DFT results

## CuAl2AsSe2 (space group I-4m2)
HSE06 + SOC results
thermopower S (undoped, T = 900 K): -539 μV/K